Calculations on a single Cr adatom supported on a WSe₂ monolayer sheet with rev-vdW-DF2 (remark: the same calculation in r2SCAN+rVV10 missed its lab check on barriers; a closer site of lower spin may have been missed) yield an adatom migration barrier for hopping in the most favorable direction of 0.148 eV.